Simulation summary

hafnon (HfSiO4), Ti_Hf–H_i complex, ground-state structure at each charge state q / HSE06 (remark: the pair may not be bound; the supercell may bias an open shell's anisotropy; not checked against measurements) / formation energy change ΔE_form at the VBM for defect charge -2 and a -1.5% hydrostatic change in cell volume 52 meV / formation energy change ΔE_form at the VBM for defect charge -2 and a +1.5% hydrostatic change in cell volume -68 meV / formation enthalpy change of the defect in charge state -2 with -2% equibiaxial strain in the (001) plane, Fermi energy at the valence-band edge -110 meV / formation enthalpy change of the defect in charge state -2 with +2% equibiaxial strain in the (001) plane, Fermi energy at the valence-band edge 11 meV / formation energy at -1% strain under [100] uniaxial stress relative to the unstrained crystal, charge state -2, energetically most favourable orientation, Fermi level at the valence band maximum -48 meV / formation energy at +1% strain under [100] uniaxial stress relative to the unstrained crystal, charge state -2, energetically most favourable orientation, Fermi level at the valence band maximum -17 meV
amorphous In-Ga-Zn oxide (In:Ga:Zn = 3:2:1), Ga atom (bonded to 5 O; 3.64 Å from the defect) at an O vacancy (charge 0; the missing O was bonded to 1 In and 2 Ga; nearest metals Ga at 1.5 Å, In at 1.9 Å, Ga at 2.2 Å, Ga at 3.4 Å and Ga at 3.5 Å) / LAK on r²SCAN geometries (remark: such values missed their lab check; a learned potential made the glass) / ⁷¹Ga quadrupolar coupling constant C_Q 12.8 MHz
bare MgO(100) surface, ordered monolayer of the amine C4H11N (R-NH2 → RNH2*, R = butyl), surface density 4.55 molecules per nm², 2 in each cell / optB88-vdW on rev-vdW-DF2 geometries (remark: this kind of calculation missed its lab check; such changes were mostly too negative) / WF shift vs. uncoated substrate (flat-band vacuum-level step) -1.55 eV
reaction Sc(Me-amd)Cp2* → Sc(cyclo[CCHCHCHCH])(Me-amd)(Cp)* + H* on Al/Sc-terminated Al3Sc(111) precovered with 10.3 Sc per nm², 2.03 nm² cell, Me-amd: N,N'-dimethylacetamidinate / optB88-vdW//rev-vdW-DF2 (remark: the same calculation in rev-vdW-DF2 missed its lab check on clean surfaces' barriers; the barrier may be far too high, as the path may not begin at the reactant's lowest pose; the surface itself rearranges; the program warned about an electronic state; the barrier may be far too high, as the top wasn't joined to the reactant; no saddle, as the path falls straight to the products) / top of the proposed energy profile, with the gas-phase reactant as the zero of energy -3.85 eV
AlN (#216), Ti substituting for Al at an intrinsic stacking fault (ISF) on (111), charge state +1, relative to its bulk site on the lower-energy side of the polar fault / HSE06 on r²SCAN geometries (VASP) (remark: not checked against measurements; uncertain by about 0.02 eV from the potential step across the fault) / relative energy of the site with local hexagonal stacking 0.3 Å from the fault midplane on the cation-face side 0.231 eV / E_site (hexagonal stacking, 2.2 Å from the fault midplane toward the anion face) 0.456 eV / site energy at 2.8 Å from the fault center toward the cation face (cubic stacking) 0.018 eV
amorphous In-Ga-Zn-O (In:Ga:Zn = 3:1:1), In atom (with a share of the trapped electrons; neighbours O at 2.11, 2.16, 2.20 and 2.21 Å; nearest metal In at 2.71 Å; 2.74 Å from the defect) at interstitial H (charge -1; as a hydroxyl; nearest metals Zn at 2.4 Å, Zn at 2.7 Å, In at 2.7 Å, In at 2.9 Å and In at 2.9 Å) / LAK ΔSCF on r²SCAN geometries (remark: not checked against measurements; a learned potential made the glass; metals trap two of the electrons, and in HSE06 such forms are almost never as stable as charge +1; includes a lasting rearrangement of the glass; without the cell's charged background, about 0.2 eV higher per unit of positive charge) / In 3d core-level shift (CLS) from the mean In binding energy in the pristine film -0.16 eV
clean Ru(0001), band of the rock of CH3 bonded to C (the 3rd highest in wavenumber of 4 such; 2 modes per cell) at the reacting site before the step ZnEt* → Zn* + Et* (earlier: ZnEt2 dissociates at its bond to Et), 1.0 nm² per periodic cell / r²SCAN+rVV10 (remark: such values missed their lab check in r2SCAN+rVV10) / min. harmonic freq. in the band 991 cm⁻¹ / harmonic wave number of the uppermost mode in the band 997 cm⁻¹
formation of CoH(SiH3)2(PF3)3 from CoH(PF3)3 and Si2H6 by gas-phase oxidative addition / r²SCAN-D4//ωB97X-D3(BJ) (remark: the same calculation in ωB97M-V missed its lab check on activation energies) / enthalpic barrier at 298 K from infinitely separated reactants along the singlet reaction path -36.2 kJ/mol
sapphire (Al2O3), F_O–Zn_Al complex, charge -1, spin 1/2, about C1 symmetry, nucleus: F with 2 Al at 1.75 to 2.10 Å and 1 Zn at 2.06 Å, part of the defect, 2.06 Å from the atom with the most spin / PBEsol on HSE06 geometries (remark: this charge is never the stable one) / Voronoi spin population of the atom 0.138 electrons
W at the (114)[1-10] Σ9 STGB of fcc Ir, dopant on Ir site, 3.19 dopant atoms/nm² / r²SCAN + Landauer transport (remark: this method missed its lab check on pure metals' clean boundaries; a lower structure may exist; may not be converged) / solute contribution to the specific grain boundary resistance 0.167 fΩ m² / resistance–area product (RA) 0.717 fΩ m² / average electron reflection coefficient 59.5 % / Landauer conductance per unit cross-sectional area 0.8299 ×10¹⁵ S/m²
the reactant complex of the gas-phase insertion IrH(PF3)4 + SiH2 → Ir(SiH3)(PF3)4, singlet / r²SCAN-D4//ωB97X-D3(BJ) (remark: not checked against measurements) / enthalpy minus the summed enthalpies of the isolated reactants, all at 298 K -76.9 kJ/mol
Si(111)-2×2 adatom surface, otherwise clean, reaction I* + H* → HI(g) (recombinative desorption) at an adatom and the nearest rest atom (Si-I and Si-H), in-plane supercell area 1.54 nm² / HSE06-D3(BJ)//r²SCAN+rVV10 (remark: r2SCAN+rVV10 missed its lab check on barriers; no saddle was found) / forward activation energy 2.86 eV
gaseous SiF3(OAc), name: (acetato)trifluorosilane / G0W0@ωB97X-D3(BJ)//ωB97X-D3(BJ) / vertical ionization energy from occupied level 7 (counted from the HOMO, degenerate levels as one) 16.4 eV / vertical ionization energy from occupied level 8 (counted from the HOMO, degenerate levels as one) 17.1 eV / vertical ionization energy from occupied level 9 (counted from the HOMO, degenerate levels as one) 17.1 eV / vertical ionization energy from occupied level 10 (counted from the HOMO, degenerate levels as one) 17.3 eV / vertical ionization energy from occupied level 11 (counted from the HOMO, degenerate levels as one) 17.5 eV / vertical ionization energy from occupied level 12 (counted from the HOMO, degenerate levels as one) 17.8 eV
monoclinic HfO2 (#14), Ti_Hf–F_i complex, charge -2, spin 1/2, about C1 symmetry, nucleus: O with 1 Ti at 1.99 Å and 2 Hf at 2.01 to 2.02 Å, 1.99 Å from the atom with the most spin / r²SCAN on HSE06 geometries (remark: in a test radical the isotropic part was over 25% off the all-electron value) / ¹⁷O Fermi contact term 2.41 MHz / axial component of the ¹⁷O hyperfine tensor, (A∥ − A_iso)/2 -2.11 MHz
amorphous In-Ga-Zn-O (In:Ga:Zn = 1:2:1), Zn atom (bonded to 4 O; 3.35 Å from the defect) at interstitial H (charge -1; as H on metal; nearest metals Ga at 1.6 Å, Ga at 2.7 Å, Ga at 2.9 Å, Zn at 3.2 Å and Zn at 3.4 Å) / r2SCAN (remark: not checked against measurements; a learned potential made the glass; usually not the lowest form at this charge; without the cell's charged background, about 0.2 eV higher per unit of positive charge; with the core hole its sign may differ) / initial-state Zn 1s core-level shift (CLS) from the mean Zn binding energy in the defect-free film -0.12 eV / defect-induced initial-state shift in the Zn 1s binding energy of the same atom -0.12 eV
zinc-blende AlAs (F-43m), C on As's site next to O on As's site, charge 0, Cs symmetry, local vibrational mode: the 11th highest of 12 found about its light atoms, in a phonon gap / r2SCAN (remark: its lab check passed, but had no case like this; further local modes may be missing) / harmonic vibrational wavenumber 242 cm⁻¹ / harmonic vibrational frequency with ¹⁸O substituted for ¹⁶O at the defect O atom 241 cm⁻¹